First-principles data

The band of the umbrella of SiH3 bonded to Ge (one mode per cell) at the reacting site after the step SiH3CH3(g) → SiH3* + CH3* (at the two atoms of one dimer (bare Ge and bare Ge)) on otherwise H-passivated Si(001)-(2×1) surface (2.4 nm² supercell) was studied in DFT (PBEsol) (remark: not checked against measurements; the product may have lower forms; rough, from few k-points), where its infrared intensity (per cell, summed over both in-plane directions) equals 140 km/mol. Within rev-vdW-DF2, the band of the antisymmetric C-H stretch of CH2 bonded to two C (one mode per cell) at the reacting site after the step O-H* + Ru(EtCp)(dmpd) → O-Ru(EtCp)* + Hdmpd (dmpd = 2,4-dimethylpentadienyl) on OH-terminated α-cristobalite SiO2(101) with 4.9 single Si-OH groups per nm² (1.6 nm² supercell) (remark: not checked against measurements; the product may have lower forms) is found to have an infrared intensity (per cell, field normal to the surface) of 0.3 km/mol. Within r²SCAN+rVV10, the band of the O-H stretch of hydrogen-bonded OH bonded to two Hf (3 modes per cell) on hydroxylated m-HfO2(-111) (2.3 terminal OH and 2.3 μ-OH per nm²) (1.3 nm² supercell) (remark: not checked against measurements) is found to have an infrared intensity (per cell, field normal to the surface) of 120 km/mol. The band of the Si-N stretch of NH2 bonded to Si (mixed with the motion of the slab's own bonds; one mode per cell) at the reacting site before the step N-H* + SiH3(NiPr2) → N-SiH3* + HNiPr2 on β-Si3N4(0001) with 6.0 NH2 and 6.0 NH per nm² (1.5 nm² cell) was studied in DFT (PBEsol) (remark: not checked against measurements; rough, from few k-points), where its infrared intensity (per cell, summed over both in-plane directions) equals 110 km/mol. The band of the Ge-H stretch of GeH bonded to three Ge (2 modes per cell) at the reacting site after the step GeH4(g) → GeH3* + H* (at two bonded surface atoms (bare Ge and bare Ge)) on otherwise hydrogen-terminated Ge(110) surface (1.4 nm² supercell) was studied in DFT (PBEsol) (remark: not checked against measurements; the product may have lower forms), where its infrared intensity (per cell, field normal to the surface) equals 19 km/mol. Within DFT (PBEsol), the band of the antisymmetric Mo-F stretch of F bonded to Mo (the lower in wavenumber of 2 such; 2 modes per cell) at the reacting site after the step O-MoF5* + H2O → O-MoF4(OH)* + HF (earlier: MoF6 binds at O-H and loses F as HF) on hydroxylated (0001) surface of α-Al2O3 at a bridging OH coverage of 15.3 nm⁻² (1.4 nm² supercell) (remark: not checked against measurements; the product may have lower forms; less sure, as it couples to atoms that were held; rough, from few k-points) is found to have an infrared intensity (per cell, summed over both in-plane directions) of 120 km/mol.